DFT results

We ran r²SCAN+rVV10 on alpha-MnMoO4 (C2/m) and found that its cohesive energy is 5.63 eV/atom.